rhombohedral Mo3NbS8 (space group #160) | DFT-r2SCAN (remark: doubtful: it includes the strain energy of another functional's geometry) | energy of mixing ΔE_mix (reference states: MoS2 and NbS2, both in space group R3m) 3.029 meV atom⁻¹
monoclinic MoNbS4 (space group #6) | DFT-r2SCAN (remark: doubtful: it includes the strain energy of another functional's geometry) | energy of mixing ΔE_mix (reference states: MoS2 and NbS2, both in space group R3m) 8.020 meV atom⁻¹